Computed values

amorphous form of Ga$_{2}$O$_{3}$, O atom (bonded to 3 Ga; 3.33 Å from the defect) (the lower in coupling of 2 such) at an O vacancy (charge +2; the missing O was bonded to 3 Ga; nearest metals Ga at 1.7 Å, Ga at 2.0 Å, Ga at 2.8 Å, Ga at 3.3 Å and Ga at 3.3 Å); HSE06 on r2SCAN geometries (remark: such values missed their lab check; a learned potential made the glass; includes a lasting rearrangement of the glass); ¹⁷O C_Q: 6.72 MHz